First-principles data

According to r2SCAN on HSE06 geometries, the (V$_\text{O}$ + Cu$_\text{Zn}$) complex in wurtzite ZnO (charge +2, spin 1/2, about Cs symmetry, nucleus: Zn with 4 O at 1.96 to 2.02 Å, 3.09 Å from the atom with the most spin, mean of 2 alike) has a quadrupole coupling constant of ⁶⁷Zn of 6.74 MHz and a spin-up minus spin-down electron count in the atom's Voronoi cell of 0.002 electrons.